Li2GaAlO4 (C2/m), (010) surface, 7.1 Å film by DFT-PBEsol -> surface energy per unit area 1.89 J m⁻²
SnSeS (Imma), (110) surface, 13.5 Å film by DFT-PBE -> surface energy per unit area 0.24 J m⁻²
Al2 As3 Ga1 (Imm2), (010)-oriented surface, 6.0 Å thick film by DFT-r2SCAN (remark: doubtful: it includes the strain energy of another functional's geometry) -> surface energy per unit area 0.92 J m⁻²
O2 Zr1 (C2/m), (100)-oriented surface, 6.3 Å thick film by MACE-MPA-0 (machine-learned potential) -> surface energy per unit area 0.54 J m⁻²; vs experimental value: O2 Zr1 (phase not stated): mean surface energy 0.6 J/m²
Fe (Fm-3m), (001)-oriented surface, 9.1 Å thick film by DFT-PBEsol (remark: doubtful) -> surface energy per unit area 2.95 J m⁻²; vs experimental value: Fe (δ, Im-3m): mean surface energy 2.22 J/m² (high temperature, printed temperature unit doubtful)
Ge1 O4 Ti1 (Cmmm), (010)-oriented surface, 9.6 Å thick film by DFT-PBEsol -> surface energy per unit area 1.14 J m⁻²
Cd1 Cu2 Li1 (P63/mmc), (10-10)-oriented surface, 7.3 Å thick film by DFT-PBE (remark: doubtful: it includes the strain energy of another functional's geometry) -> surface energy per unit area 1.10 J m⁻²
MoPt2-type VNi2, (001)-oriented surface, 11.3 Å thick film by DFT-PBEsol -> surface energy per unit area 3.05 J m⁻²
Cd1 In2 (C2/m), (001)-oriented surface, 22.8 Å thick film by PBE+D3 (remark: doubtful: it includes the strain energy of another functional's geometry) -> surface energy per unit area 0.47 J m⁻²
Mn3 Pt1 (P63/mmc), (10-10)-oriented surface, 8.9 Å thick film by DFT (LDA) (remark: doubtful) -> surface energy per unit area 3.10 J m⁻²
Cu3 K1 S2 (C2/m), (100)-oriented surface, 19.8 Å thick film by PET-OMAD-S (machine-learned potential) -> surface energy per unit area 0.46 J m⁻²
GeSi4C (P3m1), (11-20) surface, 7.2 Å film by DFT-PBEsol -> surface energy per unit area 0.87 J m⁻²
ordered Mg0.2Cd0.4Zn0.4Te (Imm2), (010)-oriented surface, 4.5 Å thick film by DFT-PBEsol -> surface energy per unit area 0.26 J m⁻²
Ge2Sc2SeTe4 (Cm), (010) surface, 11.5 Å film by DFT-PBEsol -> surface energy per unit area 0.23 J m⁻²
Ni1 Pd1 Si2 (Pmc21), (010)-oriented surface, 17.5 Å thick film by MACE-MPA-0 (machine-learned potential) -> surface energy per unit area 1.66 J m⁻²
Ge (P63/mmc), (0001) surface, 7.4 Å film by revPBE (remark: doubtful: it includes the strain energy of another functional's geometry) -> surface energy per unit area 0.35 J m⁻²; vs experimental value: Ge (Fd-3m): surface energy 1.06 J/m² ({111} implied)